DFT results

| Compound | System | Theory | Remark | Result |
|---|---|---|---|---|
| gas-phase reaction W(NtBu)2F2 → W(NtBu)2F + F | - | ωB97M(2)//PBE0-D3(BJ) | - | enthalpy of bond dissociation at 298 K 565.7 kJ/mol |
| gas-phase reaction Cr(hfac)3 → Cr(hfac)2 + hfac | hfac: hexafluoroacetylacetonato | ωB97M-V//PBE0-D3(BJ) | not checked against measurements | enthalpy of bond dissociation at 298 K 329.4 kJ/mol; Gibbs free energy of reaction at 298 K and 1 bar 258 kJ/mol; Gibbs free energy of reaction at 500 K and 1 bar 208 kJ/mol; Gibbs free energy of reaction at 700 K and 1 bar 158 kJ/mol |
| gas-phase reaction SiH2F2 → SiHF2 + H | - | ωB97M(2)//PBE0-D3(BJ) | - | enthalpy of bond dissociation at 298 K 403.5 kJ/mol |
| the gas-phase reaction PtCp2 → PtCp + Cp | - | ωB97M-V//PBE0-D3(BJ) | not checked against measurements | enthalpy of bond dissociation at 298 K 336.5 kJ/mol; Gibbs free energy of reaction at 298 K and 1 bar 273 kJ/mol; Gibbs free energy of reaction at 500 K and 1 bar 229 kJ/mol; Gibbs free energy of reaction at 700 K and 1 bar 185 kJ/mol |
| gas-phase reaction ZnCl(NEt2) → Zn(NEt2) + Cl | - | CCSD(T)//PBE0-D3(BJ) | - | enthalpy of bond dissociation at 298 K 455.7 kJ/mol |
| gas-phase reaction Cu(acac)(thf) → Cu(acac) + THF | acac: acetylacetonato, thf: tetrahydrofuran | CCSD(T)//PBE0-D3(BJ) | - | enthalpy of bond dissociation at 298 K 92.7 kJ/mol |
| gas-phase reaction La(SH)3 → La(SH)2 + SH | - | CCSD(T)//PBE0-D3(BJ) | not checked against measurements | enthalpy of bond dissociation at 298 K 386.4 kJ/mol |
| gas-phase reaction ZrCl4(OMe2) → ZrCl4 + Me2O | - | CCSD(T)//PBE0-D3(BJ) | not checked against measurements | enthalpy of bond dissociation at 298 K 75.6 kJ/mol |
| the gas-phase reaction PtBr4 → PtBr3 + Br | - | ωB97M(2)//PBE0-D3(BJ) | not checked against measurements; the functionals disagree widely; a ground state's spin is unsure | enthalpy of bond dissociation at 298 K 147.3 kJ/mol |
| the gas-phase reaction InMe2(CF3) → InMe2 + CF3 | - | CCSD(T)//PBE0-D3(BJ) | not checked against measurements | enthalpy of bond dissociation at 298 K 273.4 kJ/mol |
| gas-phase reaction BiMe2(OSiMe3) → BiMe2 + OSiMe3 | - | ωB97M-V//PBE0-D3(BJ) | not checked against measurements | enthalpy of bond dissociation at 298 K 319.4 kJ/mol; Gibbs free energy of reaction at 298 K and 1 bar 268 kJ/mol; Gibbs free energy of reaction at 500 K and 1 bar 230 kJ/mol; Gibbs free energy of reaction at 700 K and 1 bar 192 kJ/mol |
| gas-phase reaction HfMeCl3 → HfMeCl2 + Cl | - | CCSD(T)//PBE0-D3(BJ) | not checked against measurements | enthalpy of bond dissociation at 298 K 521.6 kJ/mol |